Ca4AsSbO (space group I4mm), (100) biaxial strain, ε = -0.8% / GGA-PBEsol / strain energy Es 1.232 meV atom⁻¹ / half-trace of the in-plane stress tensor (compression negative) -0.961 GPa
YClBr2 (space group C2/m), (001) biaxial strain, ε = +2.25% / PET-MAD-S 1.6+D3(BJ) (machine-learned potential) / strain energy Es 3.730 meV atom⁻¹ / half-trace of the in-plane stress tensor (compression negative) 0.765 GPa
ZnHg3MgTe5 (space group R3m), uniaxial strain ∥ [11-20]: +2.4%, transverse dimensions constant / MACE-MPA-0 (machine-learned potential) / strain energy Es 3.566 meV atom⁻¹ / uniaxial normal stress (compression negative) 1.343 GPa
antiperovskite Ca3SnO (space group Pm-3m), +1.5% biaxial strain in the (111) plane, other dimensions held / GGA-PBEsol / strain energy Es 4.591 meV atom⁻¹ / half-trace of the in-plane stress tensor (compression negative) 2.179 GPa
MoPt4 (space group I4/m), -0.5% biaxial strain in the (001) plane / MEAM (force field) / strain energy Es 0.670 meV atom⁻¹ / half-trace of the in-plane stress tensor (compression negative) -1.461 GPa
Al4V4Nb3Ta (space group Pmm2), (001) biaxial strain, ε = -0.5% / PET-MAD-S 1.6 (machine-learned potential) / strain energy Es 0.613 meV atom⁻¹ / half-trace of the in-plane stress tensor (compression negative) -1.271 GPa
orthorhombic ZnSiN2 (space group Pna2_1), +1.8% shear, axes [001] and [100] / MS1 (remark: doubtful: the cell may not be fully relaxed) / strain energy Es 0.962 meV atom⁻¹
SnAg2BaS2Se2 (space group C2), (001) biaxial strain, ε = +1% / TM / strain energy Es 0.743 meV atom⁻¹ / half-trace of the in-plane stress tensor (compression negative) 0.461 GPa
Ga2S2Se (space group Cc), (001) biaxial strain, ε = -1% / GGA-PBEsol / strain energy Es 0.943 meV atom⁻¹ / half-trace of the in-plane stress tensor (compression negative) -0.696 GPa
KAlSbH (space group R3m), +2% biaxial strain in the (0001) plane, other dimensions held / GGA-PBEsol / strain energy Es 5.270 meV atom⁻¹ / half-trace of the in-plane stress tensor (compression negative) 1.628 GPa
LaKS2 (space group R-3m), +3% axial strain in the [1-100] direction / r²SCAN / strain energy Es 5.701 meV atom⁻¹ / uniaxial normal stress (compression negative) 2.111 GPa
Ag3SO4F (space group P-43m), -2% axial strain in the [110] direction / LDA / strain energy Es 0.264 meV atom⁻¹ / uniaxial normal stress (compression negative) -0.322 GPa